| Crystal | System | Method | Remark | Decadic logarithm of the forward rate coefficient in s⁻¹ at 200 °C | Decadic logarithm of the forward rate coefficient in s⁻¹ at 300 °C | Decadic logarithm of the forward rate coefficient in s⁻¹ at 400 °C |
|---|---|---|---|---|---|---|
| reaction Ru(CH2CHCHCH2)(PhEt)* → Ru(CH2CHCCH2)(PhEt)* + H* on Ru(10-15) precovered with 11.8 H per nm² | 1.69 nm² cell, PhEt: ethylbenzene | harmonic transition-state theory on optB88-vdW//rev-vdW-DF2 | the same calculation in rev-vdW-DF2 missed its lab check on clean surfaces' barriers; an adsorbate's ring lies on the surface, and has nearly left its metal; may be too fast, as any rise to the separated fragments isn't counted | 5.4 | 6.7 | 7.7 |